Q: What does HSE06 give for Si on C's site near the interface of SiO2 on the polar faces of 4H-SiC (1.1 Å into the 4H-SiC from interface 1, the Si face, (0001), of 4H-SiC against SiO2, at a site bonded to 4 Si) (remark: one site in one model)?
A: The net spin magnetic moment in charge state +1 is 1 μB, the Si–Si bond length, the shortest bond of the Si atom, in charge state +1 is 2.195 angstrom, the partial charge of the silicon atom from intrinsic atomic orbitals, charge state +1 is -0.15 e and the highest Hirshfeld atomic spin density, on Si, q = +1 is 0.26 μB.

Q: What does TASK on r2SCAN+rVV10 geometries give for the short-circuited Mo(110)/Pca2_1-Hf0.5Zr0.5O2(001)/Mo(110) heterostructure (8 cation planes thick, ordered alloy, bcc Mo strained to fit the film, abrupt single-domain model, polarization counted from cubic fluorite, with 1/6 O removed for each outermost cation at its top interface) (remark: not checked against measurements)?
A: The change in mean electron barrier of both interfaces on polarization reversal (P_up − P_down) is 0.03 eV.

Task: estimate the LAK on r2SCAN geometries result for an O vacancy (charge +1; the missing O was bonded to 2 In and 1 Ga; nearest metals Ga at 1.9 Å, In at 1.9 Å, In at 2.5 Å, Zn at 3.2 Å and In at 3.5 Å) in amorphous InGaZnO4 of low density (5.53 g/cm³) (remark: not checked against measurements; a learned potential made the glass; this form is never the stable one in HSE06).
Answer: overall ESR hyperfine broadening from In, Ga and H nuclei (standard deviation σ) 96.7 mT, second-moment width √M_2 of the full In, Ga and H ESR hyperfine envelope omitting the nucleus with the largest share of M_2 42.1 mT and spin participation number divided by the number of atoms in the cell (N ≈ 170) 0.055

Task: estimate the optB88-vdW on rev-vdW-DF2 geometries result for an ordered monolayer of the carboxylic acid C5H10O2 (R-COOH → RCOO* + ½ H2, R = butyl) on bare Mo(110) surface (4.09 molecules per nm², 2 per cell) (remark: not checked against measurements; a carboxylate has bent over, and binds through its carbon too).
Answer: reaction energy per molecule relative to the uncoated surface and gas-phase molecules (negative = favorable) -2.72 eV

Q: What does r2SCAN give for ZB Al0.83Sc0.17N containing 4.17% lanthanum (cation basis) (stress-free, one quasi-random Al38Sc8La2N48 cell) (remark: not checked against measurements)?
A: The lattice parameter a is 4.503 angstrom.

Task: estimate the transition-state theory on rev-vdW-DF2//r2SCAN+rVV10 result for RuO4 adsorbed on a full inhibitor layer of trimethoxy(propyl)silane (bound by Si(nPr)(OMe)3 + H* → SiC5H13O2* + CH4O; 2.8 per nm²), less one molecule per cell, on amorphous SiO2 with 4.1 OH per nm² (1.45 nm² cell, gas at 10 Pa) (remark: not checked against measurements; one patch of a glass that a learned potential made; the slab has a lower form; with estimated vibrations).
Answer: log10(equilibrium coverage) of the molecularly adsorbed species at 250 °C, as a fraction of sites and with reactions neglected -7.0

Task: estimate the PBEsol on HSE06 geometries result for the point defect Cr(Hf) in monoclinic HfO2 (charge 0, spin 1, about C1 symmetry, nucleus: Hf with 7 O at 2.05 to 2.26 Å, 3.28 Å from the atom with the most spin) (remark: hardly checked against measurements for such a metal; the isotropic part lacks core polarization).
Answer: isotropic component of the ¹⁷⁷Hf hyperfine tensor 8.14 MHz and ¹⁷⁷Hf anisotropic hyperfine parameter b (A∥ = a + 2b) 0.45 MHz

Task: estimate the r2SCAN with HSE06 band edges result for Ta on Ga's site in CuAu-ordered GaAlAs2 (P-4m2) (an ordered alloy, with the pure elements as reservoirs) (remark: not checked against measurements).
Answer: ΔH_f (E_F = E_VBM + E_g/2) 2.36 eV and energetically most favorable charge state, Fermi level halfway between VBM and CBM 0.00 e

Task: estimate the RPBE result for off-center O on Rh's site in RhSi (Pnma) (remark: not checked against measurements).
Answer: formation energy relative to the most stable O site in the extreme Rh-rich limit, where a native defect has zero formation energy 1.90 eV, formation energy relative to the most stable O site in the extreme Si-rich limit, where a native defect has zero formation energy 0.00 eV and formation energy relative to the most stable O site, at the midpoint of the chemical potential range 0.00 eV

Task: estimate the r2SCAN+rVV10 result for the reaction MoOF5* + H2 → MoHF5(OH)* on amorphous TiO2 with 4.1 OH per nm², carrying the product of O-H* + MoF6 → O-MoF5* + HF (with that O pulled off the surface in the product's settled form) (1.46 nm² cell) (remark: one patch of a glass that a learned potential made; the precursor's own reaction is doubtful; the reference surface relaxed to a lower form).
Answer: Bader charge of the reacting O atom at the transition state -0.81 e and Bader charge of the reacting Mo atom at the transition state 2.96 e

Task: estimate the r2SCAN+rVV10//rev-vdW-DF2 result for the reaction Si2H6* → 2 SiH3* on Si-terminated tetragonal MoSi2(112) precovered with 12.1 O per nm² (1.24 nm² cell) (remark: not checked against measurements; the surface itself rearranges; the layer has a lower arrangement that the search missed; may include a further rebuilding of the surface).
Answer: reaction energy for separately adsorbed reactants and products -0.25 eV

Q: What does r2SCAN give for the point defect Ti(Ga) in GaN?
A: The number of unpaired electrons in the +1 charge state is 0.0 and the number of unpaired electrons in the 0 charge state is 1.

Task: estimate the ωB97M-V/SMD//B3LYP-D4 result for the aqueous cleavage of the Si-O bond of Si(OH)2F-OSiH3 (a cluster model of SiO2) by OH⁻ (no further explicit waters, etchant at 1 mol/L, associative path) (remark: this method missed its lab check; with so few waters the separated reactants lie too high, so the etchant seems too reactive).
Answer: reactant complex (RC) electronic energy relative to infinitely separated reactants -105.5 kJ/mol, electronic energy change from the isolated reactants to the first TS (silicon–oxygen bond formation and hydrogen transfer) -54.3 kJ/mol, electronic energy of the adduct intermediate relative to the separated reactants -132.2 kJ/mol, electronic energy of the second transition state (Si–O bond breaking) with respect to the isolated reactants -80.6 kJ/mol and relative electronic energy of the product complex (separated reactants set to zero) -96.9 kJ/mol

Q: What does r2SCAN+rVV10 give for the reaction SiMe2(tBu)(NMe2) → SiMe2(tBu)* + NMe2* (SiMe2(tBu)(NMe2) = (tert-butyl)(dimethylamino)dimethylsilane) on amorphous Al2O3 surface with an OH density of 7.2 nm⁻² (1.11 nm² cell) (remark: not checked against measurements; one patch of a glass that a learned potential made; other bonds change too; the slab has a lower form)?
A: The energy of the adsorbed products relative to the separated reactants is -1.02 eV.

Task: estimate the r2SCAN+rVV10 with HSE06 band edges result for interstitial Ar in 2H-WS2 (P63/mmc) (remark: a lower state may be missing).
Answer: sole stable charge state 0.00 e

Q: What does G₀W₀@r2SCAN + r2SCAN relaxation energies give for the point defect W(Ta) in orthorhombic Ta3N5 (on the 8f site with 6 N neighbours at a mean 2.09 Å) (remark: spin-orbit coupling matters here, and is left out; less sure for a partly filled d or f shell; not converged with the cell's size; not checked against measurements)?
A: The transition level ε(0/+) measured from the VBM is 2.04 eV.